Calculated properties

Calculations on Hf2TiCrN4 (Pmm2, orthorhombic) with PBEsol yield a unit-cell parameter a of 3.086 angstrom, a cell parameter along the b axis of 4.394 angstrom, a lattice constant c of 6.078 angstrom, a density of 10.33 g/cm³, a mean nearest-neighbour (NN) spacing of 2.124 angstrom and a d_min(N–first shell) of 2.062 angstrom.